1. amorphous InGaZnO4, O atom (bonded to 2 In, 1 Ga and 1 Zn; 2.82 Å from the defect) at an O vacancy (charge +2; the missing O was bonded to 2 Ga and 1 Zn; nearest metals Zn at 1.6 Å, Ga at 2.3 Å, Ga at 2.3 Å, Ga at 2.6 Å and Ga at 3.2 Å): r2SCAN (remark: not checked against measurements; a learned potential made the glass; without the cell's charged background, about 0.2 eV higher per unit of positive charge; with the core hole its sign may differ) O 1s XPS binding energy shift (initial-state approximation) referenced to the mean of all O sites in the defect-free film 0.88 eV, initial-state O 1s core-level binding energy shift relative to the same atom in the defect-free structure 0.28 eV